Simulation summary

RPBE on r²SCAN+rVV10 geometries gives a polar Pca2_1 Hf$_{0.5}$Zr$_{0.5}$O$_{2}$(001) slab between the Ti faces of two TiN(111) electrodes shorted together (8 cation planes thick, ordered alloy, rock-salt TiN strained to fit the film, abrupt single-domain model, polarization counted from cubic fluorite, with 1 O removed for each outermost cation at its top interface, polarized away from the top interface) (remark: not checked against measurements; an energy is sensitive to spin; the film became distorted at an interface; the reference film became distorted at an interface; includes any change in the interface's reconstruction) an energy change from the stoichiometric interface (relative to O2 at 0 K, uncorrected) of 4.75 eV per O removed.